r²SCAN run on tetragonal dysprosium arsenate [I4₁/amd], at 600 K finished: frequency at 50% cumulative lattice thermal conductivity for 100 nm grains = 76 1/cm, frequency at 90% cumulative lattice thermal conductivity for 100 nm grains = 256 1/cm
r²SCAN run on orthorhombic BiScO₄ [Cmmm], at 600 K finished: κ_ph = 10 W m⁻¹ K⁻¹, isotopically pure lattice thermal conductivity = 10 W m⁻¹ K⁻¹, lattice thermal conductivity κ_L for 100 nm grains = 7.2 W m⁻¹ K⁻¹, phonon thermal diffusivity = 3.4 mm²/s, volumetric specific heat at constant volume = 3.00 MJ/(m³ K), C_v-weighted anharmonic phonon linewidth as % of frequency = 3.1
HSE run on orthorhombic Rb₂LiVS₄ [Fddd] finished: electronic part of the relative permittivity (ε_el) = 3.66, n = 1.91, refractive index anisotropy (Δn) = 0.125, sub-bandgap reflectance = 0.098, optical polarizability = 24.3 Å³ per formula unit
r2SCAN+rVV10 and r2SCAN run on orthorhombic LaSeCl [Pnma] finished: electron Fröhlich parameter α_e = 1.82, polaronic binding energy of a conduction electron = 49 meV, polaron mass for electrons = 0.90 m₀, hole–LO-phonon Fröhlich coupling α_h = 2.19, polaron binding energy for holes = 60 meV, polaron mass for holes = 1.3 m₀